First-principles data

At the DFT (r2SCAN) level, an O atom (bonded to 1 Ga and 2 Zn; 3.93 Å from the defect) at an O vacancy holding two H (charge +2; as one H on metal and a hydroxyl; the missing O was bonded to 2 In and 1 Ga; nearest metals Ga at 1.9 Å, In at 2.0 Å, In at 2.3 Å, Ga at 3.3 Å and Zn at 3.6 Å) in amorphous InGaZnO4 (cooled at 3 K/ps) (remark: not checked against measurements; a learned potential made the glass; without the cell's charged background, about 0.2 eV higher per unit of positive charge; with the core hole its sign may differ) shows an initial-state O 1s core-level shift (CLS) from the mean O binding energy in the defect-free film of -0.14 eV and an O 1s binding energy shift in the initial-state approximation, relative to the same atom without the defect of 0.28 eV. According to DFT (r2SCAN), an O atom (bonded to 2 In and 1 Ga; 2.66 Å from the defect) at an O vacancy (charge 0; the missing O was bonded to 2 In and 2 Zn; nearest metals Zn at 1.6 Å, Zn at 1.9 Å, In at 2.1 Å, In at 2.5 Å and Ga at 3.4 Å) in amorphous oxide with a metal composition of In:Ga:Zn = 2:1:1 (remark: not checked against measurements; a learned potential made the glass; with the core hole its sign may differ) has an initial-state O 1s core-level shift (CLS) from the mean O binding energy in the defect-free film of 0.27 eV and an O 1s binding energy shift in the initial-state approximation, relative to the same atom without the defect of 0.27 eV. At the DFT (r2SCAN) level, an O atom (bonded to 2 In and 1 Ga; to 2 In and 2 Ga without the defect; 2.44 Å from the defect) at interstitial H (charge -1; as H on metal; nearest metals Ga at 1.5 Å, In at 1.9 Å, In at 3.1 Å, Ga at 3.2 Å and Ga at 3.2 Å) in amorphous In-Ga mixed oxide with a molar In-to-Ga ratio of 1:1 (remark: not checked against measurements; a learned potential made the glass; usually not the lowest form at this charge; without the cell's charged background, about 0.2 eV higher per unit of positive charge; with the core hole its sign may differ) shows an initial-state O 1s core-level shift (CLS) from the mean O binding energy in the defect-free film of -0.40 eV and an O 1s binding energy shift in the initial-state approximation, relative to the same atom without the defect of -0.51 eV. According to DFT (r2SCAN), an O atom (bonded to 1 In and 3 Zn; 3.73 Å from the defect) at interstitial H (charge -1; as H on metal; nearest metals Zn at 1.6 Å, Zn at 1.9 Å, In at 2.9 Å, Zn at 3.0 Å and Zn at 3.0 Å) in amorphous In-Zn mixed oxide with a molar In-to-Zn ratio of 1:3 (remark: not checked against measurements; a learned potential made the glass; usually not the lowest form at this charge; without the cell's charged background, about 0.2 eV higher per unit of positive charge; with the core hole its sign may differ) has an initial-state O 1s core-level shift (CLS) from the mean O binding energy in the defect-free film of 0.31 eV and an O 1s binding energy shift in the initial-state approximation, relative to the same atom without the defect of 0.16 eV.